{"formula": "gaseous IBr", "case": "name: iodine monobromide", "xc": "ωB97X-D3(BJ)", "I-Br distance [Å]": 2.447}